First-principles data

NbWS4 in Cm, isolated sheet, 2-layer-thick film / rev-vdW-DF2 / density of states within about 0.2 eV of the Fermi level 0.485 states/eV per atom
rock-salt tin monophosphide in Fm-3m, neutral phosphorus vacancy, 32-atom host supercell, P-rich regime / revPBE (remark: doubtful: it includes the strain energy of another functional's geometry) / formation energy 0.68 eV
ordered Sn0.75Ge0.25F2 in C2 / r2SCAN+rVV10 / hole mass (harmonic mean over directions) 1.839 m_e / energy of mixing from SnF2 and GeF2 in the P41212 structure -3.663 meV/atom
CsCl-type AlPd, (110) face, 10.8 Å thick / DFT-PBE / work function 4.73 eV
In2Ga2AlAs5 in Cm / DFT (LDA) / lattice constant a 13.54 Å / lattice constant b 4.086 Å / lattice constant c 10.03 Å / density 5.295 g/cm³ / mean distance to the nearest neighbour 2.470 Å / β of the conventional cell 119.4 °
YB2C2 in P4/mbm, titanium-for-yttrium substitution, 1 out of 8 / PET-OMAD-S (machine-learned potential) / substitution energy 2.23 eV
HgTi3 in Pm-3m / DFT-PBEsol / density of states within about 0.4 eV of the Fermi level 1.295 states/eV per atom
PdPt2Ni in Pmmm, (110) face, 6.7 Å thick / DFT-PBE / density of states within about 0.2 eV of the Fermi level 1.769 states/eV per atom / spin polarisation near the Fermi level -47.33 % / largest spin moment on one atom 0.943 μB
Sr2CaAsBr3 in P4/mmm / DFT-PBEsol / bulk modulus 34 GPa
TiAu, (110)-cut slab, ≈7 Å thick, Au → Pt substitution at the outermost Au sites / DFT-r2SCAN / magnetic moment 0.31 μB per atom
ordered Ge0.7Sn0.3 in Imm2 / PET-OMat-S (machine-learned potential) / volume 27.5 Å³ per atom
K2ReICl5 in I4mm / AM05 / magnetic moment 0.33 μB per atom